DFT results

We ran r2SCAN+SOC on a (0001) slab of Ti₂VMo₂ in R3̄m (13.5 Å film) (remark: doubtful: it includes the strain energy of another functional's geometry) and found that its E_surf is 2.48 J/m².
We ran LDA (VWN) on Sc_Zr in ZrRhGa in P6̄2m (16.7% Sc) (remark: doubtful: the cell's symmetry or starting geometry may have kept it from a lower structure) and found that its DOS within ~0.4 eV of EF is 0.633 states/eV per atom.
We ran DFT (r2SCAN) on ordered Y₃Sc₀.₅Ga₀.₅N₄ in P2/m and found that its lattice parameter a is 5.906 Å, its cell length b is 3.369 Å and its c is 11.11 Å.
We ran B1WC on ordered Zn₀.₂₅Cd₀.₇₅SnAs₁.₅Sb₀.₅ in P1 (remark: doubtful: it includes the strain energy of another functional's geometry) and found that its mixing enthalpy with respect to C2 Cd₂Sn₂As₃Sb and C2 Zn₂Sn₂As₃Sb is 5.997 meV per atom.
We ran DFT (r2SCAN) on a (0 0 1) slab of Sn₂Si₅ in C2/m (9.2 Å film, hydrogen-capped) and found that its electron affinity χ is 3.92 eV.
When a (1 0 0) slab of Sc₂PdCu₂ in P4/mbm (13.7 Å film) is calculated with BEEF-vdW, the DOS within ~0.2 eV of EF is 0.797 states/eV per atom.
When a freestanding sheet of TaMoS₃Se in Cm (3 layers) is calculated with DFT-LDA, the computed band gap is 0.00 eV.
We ran DFT (r2SCAN) on V_Ta× in TaIr₃Al₂ in P4/mmm (24-atom cell, from the pure elements) and found that its formation enthalpy is 3.69 eV.